According to DD-r2SCANH with spin-orbit coupling, sulvanite Cu3NbTe4 has a calculated band-gap energy of 1.58 eV.
According to HSE06, BaSi4O9 (space group C2/m) has a calculated direct gap Eg^dir of 6.76 eV and a calculated band gap in the presence of spin-orbit coupling of 6.66 eV.
At the r2SCAN+U level, Ni3CoO4 (space group Cmmm) shows an enthalpy of formation of -1.23 eV per atom.
According to HSE06, BaMg3Ga2Ge2O10Cl2 (space group C2) has a net magnetic moment μ of 0.00 Bohr magnetons per atom.
According to r²SCAN, FePd2 (space group I4/mmm) has a shear modulus μ of 63 GPa and a Young's modulus of elasticity of 169 GPa.
According to MS2, Sr3Zn3Ge4O14 (space group P1) has a net magnetic moment μ of 0.00 Bohr magnetons per atom.
At the r²SCAN level, Ta6B4C5 (space group C2/m) (rich: C) shows a surface energy of the most stable facet and termination in the C-rich limit of 1.57 J m⁻² and a C-rich-limit work function ϕ of the energetically favoured termination of the easiest-to-form face of 6.14 eV.
At the r²SCAN level, Lu3BiS6 (space group Ia-3) shows an enthalpy of formation of -1.82 eV per atom.
At the r²SCAN level, the LaIr2Ge2(112) surface (space group P4/nmm) shows a vacuum work function of 3.92 eV.
At the r²SCAN level, Sr3Ni2GeSi3O15 (space group Cc) shows a maximum atomic magnetic moment μ_max of 1.04 μ_B, a μ0M of 0.05 T, an absolute DOS spin polarization at EF of 22 % and a magnetic energy difference ΔE = E_other − EFM (lowest-energy other order) of 30.8 meV per magnetic atom.
At the r²SCAN level, Ti20SnGeS36 (space group P3m1) shows a theoretical density of 3.32 g/cm3, a decomposition energy ΔEd (compound minus competing phases) of 19 meV/atom, an atomization energy per atom of 5.05 eV per atom and a DOS(EF) of 0.48 per eV per atom.
According to r²SCAN, V5W3Re10Al2 (space group I4/mmm) has an enthalpy of formation of -0.32 eV per atom.